Formula & Case & Method & Remark & Result \\
\hline
H-covered (0001) surface of Al$_{0.25}$Ga$_{0.75}$N & reaction Mg(C5H5)2(g) + H* → MgC5H5* + C5H6(g) (exchange with a surface group; the molecule's C atom bonds to the surface group's H atom, and the rest of the molecule stays on the surface) at a surface Ga atom, fractional H surface coverage 0.75, slab supercell with 1.04 nm² surface area per side & r2SCAN+rVV10 & not checked against measurements; one random arrangement of the alloy; other bonds change too & energy of the separated products relative to the separated reactants 0.66 eV; reaction energy from separated reactants to adsorbed products, before desorption -0.15 eV; E$_{des}$ of the gaseous product 0.81 eV \\
bare Ru(0001) & C atom (in C3H9Si; bonded to 3 H and Si, and to Ru of the surface; one of 2 alike) of reacted SiMe3Cl (split into C3H9Si (on Ru) and Cl (on Ru)), coverage 0.99 per nm² & RPBE ΔSCF on r2SCAN+rVV10 geometries & its lab check passed, but had no case like this; other products may be lower & C 1s core-electron binding energy (CEBE) from E$_{F}$ on a scale anchored to one measured line 283.64 eV \\
gaseous CF2O & 10 Pa in N$_{2}$ carrier gas at 100 Pa & unimolecular rate theory on r2SCAN-D4//PBE0-D3(BJ) & the same calculation in ωB97M-V missed its lab check on main-group rates & log₁₀ k$_{uni}$,tot (s⁻¹), upper bound for one-step decomposition at T = 100 °C -56.8; log₁₀ k$_{uni}$,tot (s⁻¹), upper bound for one-step decomposition at T = 200 °C -42.2; log₁₀ k$_{uni}$,tot (s⁻¹), upper bound for one-step decomposition at T = 300 °C -32.7; log₁₀ k$_{uni}$,tot (s⁻¹), upper bound for one-step decomposition at T = 400 °C -26.1 \\
splitting of chemisorbed SiIOCH(CH$_{3}$)$_{2}$ into adsorbed SiOCH(CH$_{3}$)$_{2}$ and an iodine adatom on Si-terminated C54-type TiSi$_{2}$(111) & - & rev-vdW-DF2 & not checked against measurements & ΔE$_{rxn}$ (species adsorbed separately) 0.00 eV \\
initially bare TiN(100), then modified (N replaced by O: 8.4 per nm²) & recoil ejection of O from the surface, kick along the outward normal to the O atom, which has 5 O-Ti bonds to the surface and lies 0.18 Å below the highest atom, 0.71 nm² cell at 0 K, one trajectory after a recoil of 9.712 eV & r2SCAN molecular dynamics & - & net potential-energy increase ΔE$_{p}$ after 5.03 fs 0.50 eV; net potential-energy increase ΔE$_{p}$ after 10.28 fs 1.71 eV; net potential-energy increase ΔE$_{p}$ after 15.07 fs 3.17 eV; net potential-energy increase ΔE$_{p}$ after 21.73 fs 5.04 eV; net potential-energy increase ΔE$_{p}$ after 29.98 fs 6.47 eV; net potential-energy increase ΔE$_{p}$ after 38.29 fs 7.34 eV \\
amorphous In-Ga-Zn oxide (In:Ga:Zn = 1:1:2) & O atom (bonded to 1 In, 1 Ga and 1 Zn; to 1 In, 1 Ga and 2 Zn without the defect; 1.77 Å from the defect) at interstitial H (charge +1; as a hydroxyl; nearest metals Ga at 2.4 Å, Zn at 2.5 Å, Zn at 2.6 Å, Zn at 2.8 Å and Ga at 2.9 Å) & r²SCAN & not checked against measurements; a learned potential made the glass; without the cell's charged background, about 0.2 eV higher per unit of positive charge; with the core hole its sign may differ & initial-state contribution to the O 1s binding energy shift from the average over O atoms in the defect-free film 0.24 eV; O 1s BE shift (initial state only, same atom, defective minus pristine) 0.11 eV \\
OH-containing amorphous SiO$_{2}$ (OH/Si molar ratio 1/6, cell composition Si$_{36}$O$_{75}$H$_{6}$) & one Kr atom, energetically preferred site in one glass model, centered 3.48 Å from the nearest atom of the unperturbed network, closest approach Kr–O at 3.50 Å & r2SCAN on r2SCAN+rVV10 geometries & not checked against measurements; the glass is a bond-switching model & dissolution energy (referenced to the free gas, negative if favorable) -0.12 eV \\
short-circuited Ru(0001)/wurtzite AlN(0001)/Ru(0001) capacitor & 10 cation planes thick, hcp Ru strained to fit the film, abrupt single-domain model & PBEsol on r2SCAN+rVV10 geometries & the same calculation in r2SCAN+rVV10 missed its lab check; sensitive to the k-mesh; includes any change in the interface's bonding & n-type SBH difference between polarization states (away from minus toward the electrode) -0.19 eV \\
phosphosilicate glass (PSG) with P:Si = 1:8 (Si$_{32}$P$_{4}$O$_{74}$ model) & reaction P=O + NH3 → P(NH2)-OH of one molecule with one P=O bond, at one 1.45 Å bond picked for a low transition state, with the attacked P bonded to 4 O, and the double bond's O to 1 P, at the transition state & r2SCAN+rVV10 & the glass is a bond-switching model & net Bader charge of the phosphorus atom under attack 3.69 e; net Bader charge on the double-bond oxygen -1.40 e; q$_{Bader}$(N of the molecule) -1.45 e; Bader charge of the transferred hydrogen 0.57 e \\
the gas-phase ligand exchange MoH2Cp2 + Al(CH3)3 → MoH(CH3)Cp2 + AlH(CH3)2 & - & ωB97M-V//ωB97X-D3(BJ) & not checked against measurements & enthalpy change from reactants to products at 298 K 83.3 kJ/mol; reaction Gibbs energy Δ$_{r}$G at 100 °C and 1 bar 83.9 kJ/mol; reaction Gibbs energy Δ$_{r}$G at 200 °C and 1 bar 83.7 kJ/mol; reaction Gibbs energy Δ$_{r}$G at 300 °C and 1 bar 83.5 kJ/mol; reaction Gibbs energy Δ$_{r}$G at 400 °C and 1 bar 83.3 kJ/mol \\
bare amorphous InGaZnO4 & Si atom (bonded to H and 3 N, and to O of the surface) of intact adsorbed SiH(NMe2)3, coverage 0.86 per nm² & PBEsol ΔSCF on r2SCAN+rVV10 geometries & its lab check passed, but had no case like this; one small patch, and a learned potential made the glass; at best metastable, as a reacted form is lower; a bond of the surface opens & BE(Si 2p3/2) relative to E$_{vac}$ of the surface prior to adsorption (single-line experimental calibration) 106.82 eV \\
gaseous ZrCl2(OH)2 & name: dichlorodihydroxozirconium & ωB97X-D3(BJ) & - & Hirshfeld charge q(Zr) 0.77 e; net charge on each Cl atom from Hirshfeld population analysis -0.22 e; Hirshfeld (stockholder) charge on each hydroxo group -0.17 e \\
decomposition of surface-bound Si$_{2}$H$_{6}$ to surface-bound SiH$_{3}$SiH$_{2}$ and hydrogen adatom on Cu(111) & - & r2SCAN+rVV10//rev-vdW-DF2 & the same calculation in rev-vdW-DF2 missed its lab check; an adsorbate has partly split; it probably has a faster way to split & intrinsic activation energy of the surface step, from the adsorbed reactant 0.11 eV \\
silylation channel of the gas-phase Al(CH$_{3}$)$_{2}$Cl + SiHCl$_{3}$ reaction leading to Al(SiCl$_{3}$)(CH$_{3}$)$_{2}$ + HCl & - & CCSD(T)//ωB97X-D3(BJ) & not checked against measurements & enthalpy change from reactants to products at 298 K 160.1 kJ/mol \\
amorphous Ga-Zn-O with Ga:Zn = 1:1 & H atom (neighbours Zn at 1.64 Å (which has 3 O), Ga at 2.01 Å (3 O); nearest O at 2.69 and 2.72 Å) at an O vacancy holding one H (charge -1; as H on metal; the missing O was bonded to 2 Ga and 2 Zn; nearest metals Ga at 1.5 Å, Ga at 1.6 Å, Zn at 1.9 Å, Zn at 2.4 Å and Zn at 2.9 Å) & HSE06 on r2SCAN geometries & such values missed their lab check, which had only other elements; a learned potential made the glass; metals trap two of the electrons, and in HSE06 such forms are almost never as stable as charge +1 & nuclear quadrupole coupling constant C_Q of ²H 0.057 MHz; electric field gradient asymmetry parameter 0.18 \\
4H-SiC & nitrogen at an interstitial site (N$_{i}$), lowest-energy configuration for each charge state & r²SCAN & not checked against measurements & defect relaxation volume for q = 0 11.5 Å^3; slope of the defect formation energy versus biaxial strain in the (001) plane (tensile positive) for charge state 0 -332 meV/%; rate of change of the formation energy with uniaxial-stress tensile strain along [100], q = 0, lowest value over orientations -189 meV/%; strain derivative of the defect formation energy for uniaxial stress along [100] (tensile strain positive), charge state 0, maximum over defect orientations -21 meV/% \\